{"compound": "Mo0.048Zr0.952S2", "space_group": "P-3m1", "system": "substitutionally disordered alloy", "method": "r2SCAN+rVV10", "E_form [eV per atom]": -1.73}
{"compound": "CaCu0.5Au1.5Si2", "space_group": "I4/mmm", "system": "random alloy", "method": "r²SCAN", "E_form [eV per atom]": -0.49}
{"compound": "Mn3Cr(PO4)6", "space_group": "R3", "method": "r²SCAN", "E_form [eV per atom]": -2.10}
{"compound": "BaCo0.75Cr0.25P2O7", "space_group": "P-1", "system": "substitutionally disordered alloy", "method": "r2SCAN+U", "E_form [eV per atom]": -2.67}